First-principles data

| Compound | Symmetry | Theory | Result |
|---|---|---|---|
| Fe(O2)F2 | P-1 | r2SCAN+U+rVV10 | largest spin moment within a sphere 3.47 μB |
| CoP2O7 | P21 | r2SCAN+U | largest spin moment within a sphere 0.94 μB; best other order less best altermagnet -0.6 meV per magnetic atom |